Relaxed structures from a DFT study of N at the Σ7 (321)[-111] symmetric tilt grain boundary in bcc W

They can include metastable forms and reference structures, such as a clean host or a free molecule. Learned potentials proposed many of the starting structures, and made any amorphous part.

A periodic cell (NW150), relaxed in r2SCAN with the first 20 atoms held:
151
Lattice="7.3185 6.8458 0 -6.4037 6.8458 0 0 0 25.9923" pbc="T T T"
W 0.449 1.199 0.609
W -3.21 8.045 0.609
W -0.466 8.045 0.609
W 2.279 8.045 0.609
W 5.023 8.045 0.609
W -3.27 3.723 1.105
W -0.526 3.723 1.105
W 2.218 3.723 1.105
W -1.441 10.569 1.105
W 1.303 10.569 1.105
W -4.956 8.118 24.26
W -2.211 8.118 24.26
W 0.534 8.118 24.26
W 3.278 8.118 24.26
W 6.022 8.118 24.26
W -4.142 5.716 25.335
W -1.397 5.716 25.335
W 1.347 5.716 25.335
W 4.092 5.716 25.335
W 0.432 12.562 25.335
W -4.153 6.082 2.15
W -1.408 6.082 2.15
W 1.337 6.083 2.151
W 4.081 6.082 2.151
W 0.422 12.927 2.151
W -1.397 1.723 3.017
W 1.346 1.724 3.016
W -2.311 8.57 3.014
W 0.433 8.57 3.016
W 3.178 8.571 3.015
W -2.325 4.135 3.772
W 0.42 4.135 3.773
W 3.166 4.135 3.773
W -0.494 10.982 3.775
W 2.249 10.981 3.775
W -5.985 6.579 4.669
W -3.242 6.579 4.668
W -0.497 6.578 4.668
W 2.248 6.579 4.67
W 4.993 6.58 4.67
W -0.493 2.187 5.514
W 2.253 2.185 5.511
W -1.406 9.031 5.514
W 1.34 9.032 5.512
W 4.082 9.032 5.516
W -4.15 4.615 6.33
W -1.404 4.617 6.329
W 1.341 4.613 6.327
W 4.084 4.615 6.334
W 0.423 11.463 6.334
W -5.057 7.067 7.192
W -2.313 7.068 7.187
W 0.433 7.07 7.193
W 3.177 7.07 7.195
W 5.92 7.07 7.194
W -2.31 2.661 8.072
W 0.438 2.657 8.059
W -3.223 9.507 8.063
W -0.471 9.506 8.059
W 2.266 9.511 8.072
W -3.228 5.084 8.849
W -0.485 5.078 8.839
W 2.258 5.09 8.85
W 1.345 11.934 8.849
W 5.004 5.095 8.856
W -0.456 0.729 9.734
W -4.117 7.546 9.723
W -1.375 7.558 9.717
W 1.375 7.561 9.736
W 4.113 7.569 9.738
W -2.206 9.923 10.637
W -1.35 3.119 10.695
W 1.418 3.109 10.689
W 0.488 9.964 10.696
W 3.226 9.969 10.698
W -5.097 5.549 11.265
W -2.348 5.548 11.266
W 3.154 5.524 11.283
W 5.878 5.539 11.267
W 0.349 5.598 11.253
W 0.479 1.102 12.331
N 1.731 4.33 12.264
W -3.152 7.954 12.32
W -0.424 7.987 12.341
W 2.319 7.99 12.341
W 5.066 7.981 12.332
W -4.116 5.657 13.618
W -1.379 5.662 13.632
W 0.461 12.52 13.621
W 4.154 5.735 13.652
W 1.349 5.759 13.653
W 2.297 3.159 14.035
W -1.346 10.006 14.095
W 1.412 10 14.112
W 4.157 9.984 14.108
W -0.459 3.123 14.168
W 0.494 0.786 15.159
W -3.184 7.617 15.154
W -0.449 7.64 15.159
W 5.062 7.629 15.174
W 2.317 7.663 15.188
W -2.277 5.139 16.033
W 0.472 5.138 16.033
W 3.207 5.143 16.012
W -0.442 11.979 16.031
W 2.3 11.981 16.028
W -1.341 2.723 16.785
W 1.407 2.721 16.777
W -2.269 9.57 16.767
W 0.48 9.57 16.786
W 3.232 9.573 16.791
W -4.084 7.118 17.678
W -1.343 7.119 17.678
W 1.4 7.119 17.685
W 4.151 7.116 17.688
W 6.895 7.117 17.681
W -3.173 4.661 18.53
W -0.43 4.66 18.53
W 2.314 4.659 18.523
W -1.346 11.505 18.522
W 1.401 11.505 18.528
W 0.488 2.228 19.341
W -3.171 9.074 19.337
W -0.43 9.074 19.339
W 2.317 9.073 19.344
W 5.062 9.072 19.345
W -5.005 6.614 20.201
W -2.261 6.613 20.202
W 0.483 6.612 20.204
W 3.227 6.61 20.203
W 5.973 6.61 20.204
W -1.349 4.168 21.084
W 1.395 4.167 21.081
W 4.139 4.168 21.081
W 0.479 11.014 21.08
W 3.224 11.014 21.082
W -0.421 1.741 21.855
W -4.081 8.587 21.855
W -1.337 8.588 21.854
W 1.408 8.588 21.855
W 4.153 8.587 21.855
W -3.189 6.103 22.735
W -0.444 6.103 22.736
W 2.3 6.103 22.736
W 5.045 6.102 22.735
W 1.385 12.947 22.736
W -2.298 3.706 23.706
W 0.447 3.705 23.709
W 3.191 3.706 23.708
W -0.469 10.551 23.71
W 2.276 10.551 23.708

A periodic cell (NW150), relaxed in r2SCAN with the first 20 atoms held:
151
Lattice="7.3185 6.8458 0 -6.4037 6.8458 0 0 0 25.9923" pbc="T T T"
W 0.449 1.199 0.609
W -3.21 8.045 0.609
W -0.466 8.045 0.609
W 2.279 8.045 0.609
W 5.023 8.045 0.609
W -3.27 3.723 1.105
W -0.526 3.723 1.105
W 2.218 3.723 1.105
W -1.441 10.569 1.105
W 1.303 10.569 1.105
W -4.956 8.118 24.26
W -2.211 8.118 24.26
W 0.534 8.118 24.26
W 3.278 8.118 24.26
W 6.022 8.118 24.26
W -4.142 5.716 25.335
W -1.397 5.716 25.335
W 1.347 5.716 25.335
W 4.092 5.716 25.335
W 0.432 12.562 25.335
W -4.161 6.084 2.15
W 1.329 6.085 2.149
W 4.073 6.085 2.149
W 0.414 12.929 2.149
W -1.417 6.084 2.15
W -1.407 1.729 3.014
W 1.335 1.728 3.013
W -2.322 8.573 3.014
W 0.422 8.574 3.015
W 3.167 8.574 3.015
W -2.337 4.14 3.772
W 0.406 4.139 3.772
W 3.151 4.138 3.77
W -0.507 10.984 3.771
W 2.237 10.986 3.772
W -6.002 6.584 4.665
W -3.259 6.585 4.667
W -0.515 6.585 4.668
W 2.23 6.585 4.666
W 4.974 6.584 4.665
W -0.513 2.191 5.511
W 2.233 2.191 5.508
W -1.428 9.037 5.511
W 1.318 9.037 5.51
W 4.062 9.039 5.511
W -4.172 4.621 6.33
W -1.429 4.623 6.33
W 1.317 4.624 6.324
W 4.061 4.622 6.321
W 0.402 11.466 6.325
W -5.085 7.075 7.187
W -2.339 7.077 7.192
W 0.405 7.079 7.191
W 3.15 7.08 7.188
W 5.892 7.076 7.182
W 0.408 2.672 8.049
W -2.335 2.673 8.068
W -3.256 9.517 8.056
W -0.505 9.514 8.059
W 2.237 9.517 8.067
W -3.256 5.097 8.849
W -0.51 5.094 8.848
W 2.23 5.101 8.831
W 4.973 5.096 8.836
W 1.312 11.937 8.843
W -0.507 0.722 9.714
W -4.162 7.561 9.718
W -1.415 7.571 9.73
W 1.33 7.572 9.726
W 4.068 7.564 9.724
W -2.275 9.981 10.634
W -1.412 3.136 10.666
W 1.355 3.128 10.665
W 0.445 9.966 10.694
W 3.187 9.969 10.686
W -5.12 5.528 11.259
W 5.826 5.524 11.257
W -2.379 5.568 11.269
W 0.374 5.572 11.268
W 3.106 5.556 11.259
W 0.327 0.99 12.242
W -3.244 8.029 12.331
W -0.475 7.973 12.336
W 2.277 7.984 12.324
W 5 7.961 12.33
N 1.446 2.614 12.659
W -4.122 5.689 13.614
W -1.36 5.671 13.613
W 1.39 5.738 13.641
W 4.112 5.674 13.619
W 0.436 12.474 13.614
W -0.34 3.124 14.075
W -1.296 9.986 14.106
W 1.46 9.982 14.102
W 4.202 9.997 14.097
W 2.418 3.219 14.298
W 5.09 7.633 15.148
W 0.507 0.753 15.174
W -3.14 7.62 15.174
W -0.407 7.632 15.167
W 2.347 7.637 15.16
W -2.243 5.126 16.018
W 0.497 5.135 16.034
W -0.418 11.975 16.034
W 2.326 11.973 16.02
W 3.257 5.161 16.064
W -1.315 2.719 16.765
W 1.431 2.717 16.8
W -2.216 9.563 16.819
W 0.513 9.564 16.785
W 3.26 9.569 16.783
W -4.056 7.11 17.684
W -1.314 7.111 17.685
W 1.428 7.121 17.686
W 4.178 7.126 17.682
W 6.92 7.118 17.677
W -3.148 4.655 18.522
W -0.405 4.654 18.527
W 2.341 4.662 18.538
W -1.312 11.507 18.536
W 1.428 11.503 18.526
W 0.508 2.224 19.345
W -3.15 9.07 19.35
W 2.34 9.071 19.342
W 5.085 9.071 19.343
W -0.403 9.07 19.35
W -4.987 6.609 20.203
W -2.241 6.608 20.205
W 0.502 6.609 20.206
W 3.248 6.613 20.208
W 5.992 6.612 20.205
W -1.335 4.167 21.081
W 1.409 4.166 21.087
W 4.155 4.167 21.085
W 0.497 11.012 21.084
W 3.241 11.012 21.081
W -0.41 1.74 21.858
W -4.069 8.585 21.858
W -1.324 8.585 21.858
W 1.422 8.586 21.858
W 4.164 8.587 21.856
W -3.18 6.101 22.737
W -0.435 6.101 22.738
W 2.31 6.102 22.738
W 5.056 6.102 22.737
W 1.395 12.947 22.737
W -2.293 3.706 23.711
W 0.452 3.704 23.71
W 3.197 3.705 23.712
W -0.462 10.551 23.712
W 2.282 10.551 23.71

A periodic cell (NW150), relaxed in r2SCAN with the first 20 atoms held:
151
Lattice="7.3185 6.8458 0 -6.4037 6.8458 0 0 0 25.9923" pbc="T T T"
W 0.449 1.199 0.609
W -3.21 8.045 0.609
W -0.466 8.045 0.609
W 2.279 8.045 0.609
W 5.023 8.045 0.609
W -3.27 3.723 1.105
W -0.526 3.723 1.105
W 2.218 3.723 1.105
W -1.441 10.569 1.105
W 1.303 10.569 1.105
W -4.956 8.118 24.26
W -2.211 8.118 24.26
W 0.534 8.118 24.26
W 3.278 8.118 24.26
W 6.022 8.118 24.26
W -4.142 5.716 25.335
W -1.397 5.716 25.335
W 1.347 5.716 25.335
W 4.092 5.716 25.335
W 0.432 12.562 25.335
W 4.086 6.079 2.149
W -4.149 6.078 2.151
W -1.404 6.08 2.151
W 1.34 6.08 2.151
W 0.425 12.925 2.151
W -1.394 1.721 3.016
W 1.352 1.719 3.014
W -2.308 8.565 3.017
W 0.438 8.566 3.015
W 3.181 8.567 3.016
W -2.32 4.13 3.776
W 0.424 4.13 3.772
W 3.169 4.131 3.773
W -0.489 10.976 3.774
W 2.254 10.976 3.774
W -5.981 6.572 4.669
W -3.235 6.572 4.67
W -0.491 6.573 4.671
W 2.253 6.574 4.668
W 4.997 6.574 4.668
W -0.489 2.178 5.509
W 2.259 2.177 5.509
W -1.396 9.023 5.507
W 1.343 9.024 5.516
W 4.087 9.025 5.514
W -4.144 4.607 6.336
W -1.4 4.606 6.331
W 1.344 4.607 6.328
W 4.093 4.609 6.327
W 0.431 11.453 6.333
W -5.05 7.057 7.191
W -2.305 7.055 7.195
W 0.436 7.06 7.197
W 3.177 7.064 7.194
W 5.921 7.062 7.19
W -3.195 9.49 8.035
W -2.313 2.653 8.066
W 0.436 2.653 8.053
W -0.47 9.496 8.07
W 2.267 9.497 8.075
W 2.27 5.092 8.838
W 5.009 5.082 8.849
W -3.223 5.066 8.859
W -0.483 5.075 8.86
W 1.348 11.919 8.853
W -0.47 0.699 9.715
W -4.113 7.533 9.718
W -1.367 7.542 9.738
W 1.356 7.546 9.745
W 4.106 7.56 9.737
W 1.48 3.094 10.527
W -1.368 3.097 10.72
W -2.258 9.958 10.673
W 0.473 9.954 10.696
W 3.201 9.955 10.697
W -5.104 5.536 11.274
W -2.376 5.55 11.293
W 0.388 5.468 11.307
W 3.137 5.53 11.268
W 5.882 5.54 11.271
N 0.187 3.299 12.101
W 0.472 1.165 12.298
W -3.183 7.994 12.323
W -0.439 7.962 12.328
W 2.299 7.964 12.326
W 5.005 7.93 12.358
W -4.138 5.718 13.626
W 4.111 5.682 13.623
W 0.449 12.541 13.625
W 1.38 5.747 13.661
W -1.4 5.769 13.653
W -0.414 3.212 14.082
W -1.314 10.002 14.088
W 1.427 10.009 14.093
W 4.169 10.026 14.089
W 2.398 3.164 14.155
W 0.471 0.824 15.136
W -3.176 7.654 15.169
W -0.425 7.66 15.175
W 2.32 7.655 15.156
W 5.066 7.656 15.161
W -2.276 5.146 16.035
W 3.22 5.15 16.035
W 0.465 5.15 16.034
W -0.442 11.995 16.025
W 2.299 12 16.024
W -1.351 2.736 16.807
W 1.393 2.735 16.783
W -2.255 9.581 16.794
W 0.49 9.584 16.783
W 3.233 9.587 16.786
W -4.089 7.132 17.678
W -1.341 7.13 17.687
W 1.407 7.132 17.683
W 4.149 7.13 17.679
W 6.895 7.131 17.677
W -3.176 4.673 18.528
W -0.428 4.672 18.531
W 2.316 4.67 18.528
W -1.341 11.517 18.527
W 1.403 11.519 18.524
W 0.489 2.236 19.345
W -3.172 9.082 19.343
W -0.424 9.083 19.343
W 2.319 9.082 19.342
W 5.063 9.082 19.342
W -5.004 6.62 20.203
W -2.261 6.62 20.204
W 0.486 6.62 20.205
W 3.231 6.62 20.204
W 5.975 6.62 20.201
W -1.349 4.174 21.082
W 1.396 4.175 21.083
W 4.141 4.175 21.08
W 0.482 11.019 21.081
W 3.225 11.019 21.081
W -0.421 1.747 21.855
W -4.079 8.593 21.857
W -1.336 8.593 21.856
W 1.409 8.593 21.856
W 4.154 8.591 21.856
W -3.188 6.106 22.736
W -0.443 6.106 22.736
W 2.302 6.105 22.736
W 5.047 6.105 22.736
W 1.387 12.952 22.735
W -2.298 3.708 23.708
W 0.446 3.707 23.708
W 3.191 3.707 23.709
W -0.468 10.553 23.708
W 2.276 10.553 23.708

A periodic cell (NW150), relaxed in r2SCAN with the first 20 atoms held:
151
Lattice="7.3185 6.8458 0 -6.4037 6.8458 0 0 0 25.9923" pbc="T T T"
W 0.449 1.199 0.609
W -3.21 8.045 0.609
W -0.466 8.045 0.609
W 2.279 8.045 0.609
W 5.023 8.045 0.609
W -3.27 3.723 1.105
W -0.526 3.723 1.105
W 2.218 3.723 1.105
W -1.441 10.569 1.105
W 1.303 10.569 1.105
W -4.956 8.118 24.26
W -2.211 8.118 24.26
W 0.534 8.118 24.26
W 3.278 8.118 24.26
W 6.022 8.118 24.26
W -4.142 5.716 25.335
W -1.397 5.716 25.335
W 1.347 5.716 25.335
W 4.092 5.716 25.335
W 0.432 12.562 25.335
W -4.147 6.087 2.151
W -1.403 6.088 2.15
W 1.343 6.088 2.15
W 4.086 6.088 2.151
W 0.428 12.933 2.15
W -1.392 1.733 3.014
W 1.353 1.732 3.014
W -2.305 8.579 3.014
W 0.439 8.579 3.015
W 3.183 8.579 3.016
W -2.318 4.146 3.773
W 0.427 4.144 3.772
W 3.173 4.145 3.774
W -0.487 10.991 3.774
W 2.256 10.991 3.775
W -5.976 6.592 4.669
W -3.231 6.592 4.67
W -0.487 6.593 4.669
W 2.257 6.593 4.667
W 5.002 6.592 4.669
W -0.485 2.201 5.51
W 2.264 2.201 5.509
W -1.394 9.047 5.514
W 1.347 9.048 5.516
W 4.09 9.048 5.512
W -4.139 4.633 6.332
W -1.395 4.633 6.33
W 1.352 4.633 6.325
W 4.099 4.634 6.329
W 0.437 11.479 6.333
W -5.044 7.09 7.193
W -2.301 7.091 7.194
W 0.444 7.092 7.192
W 3.187 7.093 7.194
W 5.931 7.091 7.193
W 0.458 2.682 8.047
W -2.297 2.686 8.069
W -3.199 9.528 8.059
W -0.462 9.53 8.073
W 2.277 9.531 8.075
W -3.22 5.114 8.848
W -0.474 5.111 8.838
W 2.275 5.116 8.832
W 5.023 5.113 8.848
W 1.359 11.96 8.85
W -0.442 0.755 9.725
W -4.105 7.585 9.736
W -1.356 7.581 9.734
W 1.369 7.589 9.739
W 4.113 7.585 9.733
W -1.381 3.131 10.63
W 1.433 3.152 10.618
W -2.241 9.997 10.692
W 0.492 9.99 10.708
W 3.228 9.987 10.698
W 3.172 5.598 11.235
W 0.403 5.545 11.259
W -5.086 5.577 11.265
W -2.336 5.553 11.27
W 5.903 5.595 11.263
W -3.112 7.964 12.318
W -0.401 7.972 12.34
W 2.33 7.962 12.35
W 5.092 8.007 12.339
W 0.531 1.213 12.352
N 0.92 3.479 12.655
W 1.358 5.638 13.607
W 4.117 5.641 13.601
W -4.136 5.673 13.62
W -1.412 5.699 13.636
W 0.457 12.515 13.612
W 2.365 3.103 14.123
W -1.322 9.967 14.104
W 1.413 9.98 14.11
W 4.151 9.985 14.123
W -0.468 3.175 14.175
W 2.296 7.606 15.149
W 0.46 0.783 15.161
W -3.185 7.602 15.17
W -0.435 7.611 15.162
W 5.036 7.612 15.159
W -2.291 5.119 16.039
W 0.462 5.119 16.036
W 3.209 5.114 16.015
W -0.452 11.964 16.018
W 2.289 11.965 16.023
W -1.369 2.7 16.809
W 1.386 2.706 16.795
W -2.261 9.546 16.788
W 0.478 9.55 16.779
W 3.215 9.55 16.786
W -4.096 7.103 17.681
W -1.347 7.099 17.684
W 1.397 7.1 17.679
W 4.138 7.096 17.677
W 6.881 7.099 17.68
W -3.184 4.645 18.531
W -0.437 4.646 18.533
W 2.311 4.645 18.524
W -1.349 11.489 18.523
W 1.393 11.491 18.525
W 0.484 2.214 19.346
W -3.176 9.059 19.344
W -0.432 9.059 19.342
W 2.311 9.058 19.342
W 5.056 9.058 19.344
W -5.011 6.601 20.203
W -2.266 6.601 20.204
W 0.48 6.601 20.204
W 3.224 6.6 20.202
W 5.968 6.6 20.202
W -1.354 4.158 21.084
W 1.392 4.159 21.083
W 4.136 4.159 21.081
W 0.476 11.004 21.081
W 3.219 11.004 21.083
W -0.425 1.733 21.856
W -4.083 8.58 21.855
W -1.339 8.58 21.855
W 1.406 8.579 21.855
W 4.149 8.578 21.856
W -3.192 6.098 22.737
W -0.446 6.097 22.737
W 2.298 6.097 22.737
W 5.042 6.096 22.737
W 1.382 12.942 22.736
W -2.3 3.703 23.711
W 0.445 3.702 23.71
W 3.19 3.702 23.711
W -0.47 10.548 23.71
W 2.274 10.549 23.709

A periodic cell (NW150), relaxed in r2SCAN with the first 20 atoms held:
151
Lattice="7.3185 6.8458 0 -6.4037 6.8458 0 0 0 25.9923" pbc="T T T"
W 0.449 1.199 0.609
W -3.21 8.045 0.609
W -0.466 8.045 0.609
W 2.279 8.045 0.609
W 5.023 8.045 0.609
W -3.27 3.723 1.105
W -0.526 3.723 1.105
W 2.218 3.723 1.105
W -1.441 10.569 1.105
W 1.303 10.569 1.105
W -4.956 8.118 24.26
W -2.211 8.118 24.26
W 0.534 8.118 24.26
W 3.278 8.118 24.26
W 6.022 8.118 24.26
W -4.142 5.716 25.335
W -1.397 5.716 25.335
W 1.347 5.716 25.335
W 4.092 5.716 25.335
W 0.432 12.562 25.335
W -4.154 6.087 2.15
W -1.41 6.086 2.149
W 1.334 6.086 2.149
W 4.079 6.086 2.148
W 0.42 12.932 2.147
W -1.4 1.732 3.014
W 1.345 1.731 3.014
W -2.313 8.578 3.013
W 0.431 8.577 3.013
W 3.175 8.578 3.014
W -2.327 4.143 3.772
W 0.417 4.144 3.772
W 3.161 4.144 3.771
W -0.498 10.989 3.771
W 2.246 10.99 3.772
W -5.988 6.591 4.666
W -3.244 6.59 4.667
W -0.5 6.59 4.667
W 2.245 6.59 4.665
W 4.989 6.591 4.665
W -0.497 2.2 5.511
W 2.248 2.2 5.51
W -1.411 9.045 5.509
W 1.335 9.046 5.511
W 4.078 9.047 5.512
W -4.153 4.631 6.329
W -1.409 4.63 6.33
W 1.334 4.631 6.328
W 4.08 4.633 6.325
W 0.421 11.477 6.325
W -5.062 7.087 7.188
W -2.319 7.087 7.189
W 0.428 7.089 7.187
W 3.17 7.089 7.189
W 5.915 7.089 7.187
W -2.314 2.683 8.066
W 0.432 2.683 8.065
W -3.227 9.526 8.06
W -0.48 9.529 8.058
W 2.261 9.529 8.066
W -3.237 5.108 8.847
W -0.493 5.107 8.847
W 2.251 5.112 8.837
W 4.995 5.111 8.831
W 1.337 11.954 8.837
W -0.48 0.738 9.715
W -4.135 7.585 9.729
W -1.375 7.581 9.711
W 1.358 7.589 9.726
W 4.1 7.59 9.725
W -1.359 3.134 10.689
W 1.387 3.138 10.676
W -2.255 10.001 10.652
W 0.478 9.986 10.685
W 3.218 9.977 10.693
W 3.128 5.572 11.247
W 5.869 5.579 11.245
W -5.112 5.549 11.251
W -2.357 5.562 11.267
W 0.386 5.568 11.258
W -3.063 8.005 12.226
W 0.449 1.161 12.292
W -0.398 7.989 12.331
W 2.32 7.975 12.334
W 5.051 7.976 12.342
W 1.383 5.637 13.611
W 4.11 5.628 13.602
W -4.149 5.704 13.614
W -1.364 5.67 13.614
W 0.402 12.465 13.603
N -4.434 7.886 13.735
W -0.481 3.17 14.098
W -1.321 9.97 14.124
W 1.428 9.985 14.095
W 4.144 10.002 14.09
W 2.31 3.128 14.199
W 0.45 0.772 15.145
W 2.318 7.608 15.148
W 5.042 7.607 15.149
W -0.394 7.613 15.165
W -3.066 7.582 15.259
W -2.26 5.111 16.022
W 0.479 5.119 16.028
W 3.223 5.114 16.021
W -0.438 11.967 16.025
W 2.303 11.96 16.024
W -1.342 2.698 16.773
W 1.403 2.702 16.791
W -2.238 9.555 16.808
W 0.498 9.554 16.788
W 3.234 9.551 16.778
W -4.087 7.101 17.677
W -1.317 7.095 17.7
W 1.417 7.1 17.678
W 4.155 7.104 17.677
W 6.89 7.101 17.686
W -3.166 4.641 18.525
W -0.421 4.64 18.525
W 2.325 4.648 18.53
W -1.337 11.495 18.532
W 1.409 11.491 18.529
W 0.491 2.212 19.349
W -3.166 9.059 19.349
W -0.418 9.059 19.348
W 2.324 9.06 19.341
W 5.065 9.058 19.342
W -5.002 6.599 20.208
W -2.257 6.599 20.202
W 0.492 6.598 20.207
W 3.233 6.601 20.204
W 5.977 6.6 20.205
W -1.346 4.159 21.083
W 1.399 4.159 21.083
W 4.145 4.159 21.082
W 0.485 11.005 21.082
W 3.229 11.005 21.083
W -0.419 1.734 21.855
W -4.077 8.579 21.858
W -1.332 8.579 21.857
W 1.413 8.58 21.856
W 4.156 8.58 21.855
W -3.186 6.097 22.738
W -0.442 6.097 22.736
W 2.304 6.097 22.738
W 5.047 6.097 22.737
W 1.389 12.943 22.735
W -2.296 3.702 23.711
W 0.448 3.703 23.709
W 3.193 3.702 23.711
W -0.467 10.549 23.711
W 2.277 10.549 23.709

A periodic cell (NW149), relaxed in r2SCAN with the first 20 atoms held:
150
Lattice="7.3185 6.8458 0 -6.4037 6.8458 0 0 0 25.9923" pbc="T T T"
W 0.449 1.199 0.609
W -3.21 8.045 0.609
W -0.466 8.045 0.609
W 2.279 8.045 0.609
W 5.023 8.045 0.609
W -3.27 3.723 1.105
W -0.526 3.723 1.105
W 2.218 3.723 1.105
W -1.441 10.569 1.105
W 1.303 10.569 1.105
W -4.956 8.118 24.26
W -2.211 8.118 24.26
W 0.534 8.118 24.26
W 3.278 8.118 24.26
W 6.022 8.118 24.26
W -4.142 5.716 25.335
W -1.397 5.716 25.335
W 1.347 5.716 25.335
W 4.092 5.716 25.335
W 0.432 12.562 25.335
W -4.146 6.086 2.155
W -1.401 6.086 2.154
W 1.343 6.087 2.155
W 4.088 6.086 2.154
W 0.429 12.931 2.153
W -1.389 1.731 3.02
W 1.355 1.731 3.02
W -2.304 8.577 3.019
W 0.441 8.577 3.02
W 3.185 8.577 3.019
W -2.314 4.144 3.781
W 0.43 4.143 3.781
W 3.175 4.143 3.781
W -0.483 10.99 3.781
W 2.26 10.99 3.783
W -5.971 6.591 4.679
W -3.228 6.59 4.679
W -0.485 6.591 4.677
W 2.261 6.591 4.675
W 5.007 6.59 4.676
W -0.477 2.199 5.524
W 2.266 2.198 5.524
W -1.393 9.045 5.523
W 1.353 9.046 5.521
W 4.097 9.046 5.523
W -4.131 4.631 6.345
W -1.389 4.631 6.345
W 1.356 4.63 6.341
W 4.102 4.632 6.339
W 0.445 11.477 6.345
W -5.037 7.085 7.209
W -2.297 7.087 7.207
W 0.45 7.09 7.201
W 3.196 7.09 7.201
W 5.943 7.088 7.204
W -2.283 2.683 8.081
W 0.461 2.682 8.084
W -3.203 9.525 8.079
W -0.454 9.529 8.073
W 2.289 9.531 8.079
W -3.21 5.11 8.877
W -0.467 5.108 8.859
W 2.279 5.112 8.854
W 5.028 5.112 8.853
W 1.372 11.957 8.877
W -0.437 0.732 9.743
W -1.353 7.588 9.742
W 1.388 7.59 9.738
W 4.134 7.586 9.737
W -4.106 7.585 9.766
W -1.325 3.135 10.704
W 1.427 3.142 10.701
W -2.22 10.007 10.666
W 0.515 9.99 10.699
W 3.255 9.972 10.695
W -5.055 5.541 11.343
W -2.337 5.56 11.29
W 0.408 5.581 11.265
W 3.158 5.579 11.267
W 5.908 5.582 11.274
W 0.525 1.175 12.328
W 2.364 7.987 12.339
W -3.02 8.051 12.308
W -0.366 7.995 12.351
W 5.1 7.991 12.354
W 1.388 5.62 13.617
W -1.342 5.662 13.631
W 4.116 5.656 13.621
W 0.425 12.495 13.638
W -4.094 5.87 13.717
N -4.33 7.883 13.871
W -0.465 3.167 14.125
W 1.419 10.018 14.098
W 4.146 10.013 14.103
W 2.302 3.083 14.214
W -1.349 9.99 14.152
W 2.267 7.617 15.144
W 0.478 0.791 15.163
W -0.464 7.622 15.158
W 5.027 7.63 15.15
W -2.296 5.142 16.006
W 0.455 5.136 16.028
W 3.206 5.116 16.023
W -0.458 11.976 16.032
W 2.283 11.964 16.039
W -2.282 9.52 16.744
W -1.368 2.716 16.773
W 1.394 2.7 16.798
W 0.465 9.55 16.776
W 3.207 9.552 16.774
W -4.1 7.106 17.649
W -1.377 7.108 17.648
W 1.394 7.106 17.674
W 4.136 7.109 17.67
W 6.875 7.104 17.687
W -3.186 4.649 18.514
W -0.437 4.646 18.52
W 2.306 4.649 18.522
W -1.363 11.483 18.517
W 1.383 11.485 18.524
W 0.471 2.218 19.344
W -3.183 9.055 19.328
W -0.439 9.056 19.334
W 2.307 9.06 19.335
W 5.046 9.068 19.336
W -5.01 6.604 20.185
W -2.27 6.6 20.196
W 0.467 6.604 20.19
W 3.221 6.603 20.197
W 5.962 6.602 20.195
W -1.359 4.162 21.078
W 1.387 4.162 21.078
W 4.131 4.157 21.071
W 0.472 11.008 21.074
W 3.216 11.008 21.071
W -0.428 1.732 21.848
W -4.086 8.579 21.844
W -1.341 8.58 21.849
W 4.147 8.579 21.849
W 1.403 8.58 21.85
W -3.195 6.101 22.73
W -0.449 6.099 22.733
W 2.294 6.099 22.731
W 5.039 6.097 22.733
W 1.38 12.944 22.73
W -2.302 3.705 23.702
W 0.444 3.703 23.704
W 3.187 3.703 23.705
W -0.473 10.55 23.703
W 2.272 10.55 23.702
